Simulation summary

Q: What does r²SCAN on HSE06 geometries give for the F-In pair (F$_{\mathrm{i}}$–In$_{\mathrm{Ga}}$) in wurtzite GaN (P6$_3$mc) (charge 0, spin 1/2, about C1 symmetry, nucleus: Ga with 4 N at 1.93 to 1.95 Å, 4.54 Å from the atom with the most spin) (remark: this charge is never the stable one)?
A: The ⁶⁹Ga quadrupole coupling constant is 3.84 MHz and the net spin within the atom's Voronoi cell is 0.006 electrons.

Q: What does r²SCAN on HSE06 geometries give for a S substitutional on O (SO) in β-Ga$_2$O$_3$ (C2/m) (charge +1, spin 1/2, on the O site with 3 Ga at a mean 1.91 Å, about C1 symmetry, nucleus: Ga with 3 O at 1.80 to 1.83 Å and 1 S at 2.22 Å, 2.22 Å from the atom with the most spin) (remark: this charge is never the stable one)?
A: The ⁶⁹Ga quadrupole coupling constant is 28.1 MHz and the net spin within the atom's Voronoi cell is -0.002 electrons.

Task: estimate the PBEsol on HSE06 geometries result for Tc incorporated on the Ga sublattice in IGZO (P2/m, monoclinic) (Ga and Zn ordered in rows, charge +1, spin 3/2, about Cs symmetry, nucleus: Ga with 5 O at 1.86 to 2.21 Å, 3.41 Å from the atom with the most spin, mean of 2 alike).
Answer: ⁶⁹Ga quadrupole coupling constant 11.9 MHz and net spin within the atom's Voronoi cell 0.017 electrons